harmonic transition-state theory on RPBE//rev-vdW-DF2 run on BH₃(ads) → BH₂(ads) + H(ads) on Mo(321) at a N(CH₃)₂ precoverage of 3.6 nm⁻², 1.11 nm² cell (remark: any barrier to entering the layer is left out) finished: common logarithm of the reaction probability per surface collision from the gas phase at 300 °C, layer blocking not included = 0.0
harmonic transition-state theory on rev-vdW-DF2 run on the reaction (CH3)3CNH2* → CH3C(CH2)(CH3)NH2* + H* on Rh(111) precovered with 1.9 (EtCp) per nm², 1.57 nm² cell (remark: this method missed its lab check on clean surfaces' barriers; any barrier to entering the layer is left out; may be too fast, as any rise to the separated fragments isn't counted) finished: common logarithm of the reaction probability per surface collision from the gas phase at 300 °C, layer blocking not included = -1.7
harmonic transition-state theory on RPBE//rev-vdW-DF2 run on elementary step CH₃CH(CH₃)OH* → CH₃CH(CH₃)O* + H* on the Ru(0001) surface precovered by 3.1 Me-amd nm⁻², 1.59 nm² cell, Me-amd: N,N'-dimethylacetamidinate (remark: may be too fast, as any rise to the separated fragments isn't counted) finished: common logarithm of the reaction probability per surface collision from the gas phase at 300 °C, layer blocking not included = -23.9
harmonic transition-state theory on optB88-vdW//rev-vdW-DF2 run on IrCl₃* → IrCl₂* + Cl* on Ir(111) already carrying 21.3 × 10¹⁴ B adatoms/cm², 1.03 nm² cell (remark: the same calculation in rev-vdW-DF2 missed its lab check on clean surfaces' barriers; the barrier may be too high, as the path starts above the reactants' lowest state; the saddle has no imaginary mode on a rigid slab; the surface itself rearranges; the search may have missed a lower arrangement of the layer; may be too fast, as any rise to the separated fragments isn't counted) finished: common logarithm of the reaction probability per molecule striking the surface from the gas at 300 °C = 0.0